Q: What does PBEsol give for Si: the Si(001) surface with 1 Cl, 3 Ge and 2 Si added, structure 66a23a?
A: The energy from the start is -0.39 eV.